With HSEsol, we obtain for W_Ti in TiMo₅Pt₂ (P4̄m2, No. 115) (site fraction 1/4) an electronic density of states near the Fermi level (within about 0.4 eV) of 0.758 states/eV per atom.
With PBEsol, we obtain for Cu_Mn (next to 10 Ir and 2 Mn) in Mn₃Ir₅ (Cmmm, No. 65) (site fraction 1/12) (remark: doubtful: the cells may be in different spin or electronic states, so their differences needn't come from the stated change) an electronic density of states near the Fermi level (within about 0.4 eV) of 0.953 states/eV per atom, a DOS spin polarization near EF of 22.01 %, a total spin magnetic moment of the cell of 13.65 Bohr magnetons and a highest spin moment of any atom of 2.623 Bohr magnetons.
Calculations on Pd_Ir (site 1 of 2) in Ti₆Ir₇Al₁₆ (Fm3̄m, No. 225) (site fraction 1/7) with mBEEF yield an electronic density of states near the Fermi level (within about 0.4 eV) of 0.435 states/eV per atom.
Calculations on Mn substituting for Cr in MoCr4Pt (F-43m) (1 in 16) with optB88-vdW yield an electronic density of states near the Fermi level (within about 0.4 eV) of 0.974 states/eV per atom.
With HSE06, we obtain for MgNb₂C (Cm, No. 8) (remark: doubtful: the average over energy may be far from the value at the Fermi level itself, and can even change the other way) an electronic density of states near the Fermi level (within about 0.4 eV) of 0.418 states/eV per atom.
With PBEsol, we obtain for N_C (site 4 of 6) in Sn₂Si₅C₆Ge (R3m, No. 160) (site fraction 1/18) (remark: doubtful: it relaxed to a cell whose proportions differ from the given one's by over 8%) an electronic density of states near the Fermi level (within about 0.4 eV) of 0.133 states/eV per atom.
With LDA, we obtain for a neutral Al-on-Ge antisite in La2AlGe2 (P4/mbm) (30-atom cell) an electronic density of states near the Fermi level (within about 0.4 eV) of 0.432 states/eV per atom.
With BEEF-vdW, we obtain for Au substituting for Co in Zr5CoPb3 (P63/mcm) (1 in 4) an electronic density of states near the Fermi level (within about 0.4 eV) of 0.856 states/eV per atom, a DOS spin polarization near EF of 0.53 %, a total spin magnetic moment of the cell of 1.752 Bohr magnetons and a highest spin moment of any atom of 0.623 Bohr magnetons.